Ni3Pd3Ga2 [Pmmm] by HSEsol (remark: doubtful; without LO-TO splitting) => top optical phonon 252 cm-1
MgIr2N6 [Cmmm] by MACE-MPA-0 (machine-learned potential) (remark: without LO-TO splitting) => top optical phonon 767 cm-1
FeZn2Al6 [P-62m] by PET-OMat-S (machine-learned potential) (remark: without LO-TO splitting) => top optical phonon 314 cm-1
C2H5N7O4 [P2_1/c], at 1 GPa by HSE06+D3(BJ) (remark: doubtful: the cell isn't fully relaxed; without LO-TO splitting) => top optical phonon 3465 cm-1
Ti4TaGe5 [P4/mmm] by PET-OMat-S (machine-learned potential) (remark: without LO-TO splitting) => top optical phonon 271 cm-1
NiFe2TiO6 [R3] by rigid-ion Morse (force field) (remark: without LO-TO splitting) => top optical phonon 834 cm-1
Y4Ir7Si6 [Im-3m] by PBEsol (remark: without LO-TO splitting) => top optical phonon 369 cm-1
Ti2TaMoRh2 [P4mm] by PBEsol (remark: without LO-TO splitting) => top optical phonon 265 cm-1
Nb2Co2Al [Immm] by HSE06 (remark: without LO-TO splitting) => top optical phonon 418 cm-1
Li2Bi2O2SSe [P4mm] by rev-vdW-DF2 (remark: without LO-TO splitting) => top optical phonon 473 cm-1
PdCu2Cd2 [R-3m] by PBEsol (remark: without LO-TO splitting) => top optical phonon 191 cm-1
Sr2NiCuP2 [P-6m2] by PBEsol (remark: without LO-TO splitting) => top optical phonon 311 cm-1
MnFe4Pt15 [P4/mmm] by PET-OMat-S (machine-learned potential) (remark: without LO-TO splitting) => top optical phonon 199 cm-1
La2Rh4PdBi3 [P-4m2] by PBEsol (remark: without LO-TO splitting) => top optical phonon 214 cm-1
Ta5Mn4Co [P4/mmm] by PBEsol (remark: without LO-TO splitting) => top optical phonon 289 cm-1
Sr2NiAg [P6_3/mmc] by MACE-MPA-0 (machine-learned potential) (remark: without LO-TO splitting) => top optical phonon 167 cm-1
Cu2CdGeS3Te [Cm] by MACE-MPA-0 (machine-learned potential) (remark: without LO-TO splitting) => top optical phonon 310 cm-1
NbNi3 [R-3m] by SevenNet-0 (machine-learned potential) (remark: without LO-TO splitting) => top optical phonon 253 cm-1
CH7Al3O [P-1] by rVV10 (remark: without LO-TO splitting) => top optical phonon 2069 cm-1
PbBi2O6 [P-31m] by WC (remark: without LO-TO splitting) => top optical phonon 514 cm-1
CuGa2AsS2 [I-4m2] by PBEsol (remark: without LO-TO splitting) => top optical phonon 344 cm-1
Sr2TeI2 [R-3m] by PBEsol+D3(BJ) (remark: without LO-TO splitting) => top optical phonon 160 cm-1
Mg2Hg3SSe4 [R3m] by MACE-MPA-0 (machine-learned potential) (remark: without LO-TO splitting) => top optical phonon 288 cm-1
Pb4P5N3 [R3] by PET-OMat-S (machine-learned potential) (remark: without LO-TO splitting) => top optical phonon 871 cm-1
LiSr2AgP2 [P-6m2] by SOGGA11 (remark: without LO-TO splitting) => top optical phonon 386 cm-1
CsPo [P6_3/mmc] by PBEsol (remark: without LO-TO splitting) => top optical phonon 96 cm-1
CoNi7 [Fm-3m] by MEAM (force field) (remark: without LO-TO splitting) => top optical phonon 321 cm-1
antimony pentachloride (SbCl5) [P2_1/c], at 4 GPa by r²SCAN+D3(BJ) (remark: without LO-TO splitting) => top optical phonon 407 cm-1
ScHfMn4 [P4/mmm] by PET-OMat-S (machine-learned potential) (remark: without LO-TO splitting) => top optical phonon 275 cm-1
Sc3Pd2Ag [P4/mmm] by MACE-MPA-0 (machine-learned potential) (remark: without LO-TO splitting) => top optical phonon 192 cm-1
Ba4RhAu [C2/m] by PBEsol (remark: without LO-TO splitting) => top optical phonon 102 cm-1
NaPbSeF [P4/nmm] by PET-MAD-S 1.6 (machine-learned potential) (remark: without LO-TO splitting) => top optical phonon 299 cm-1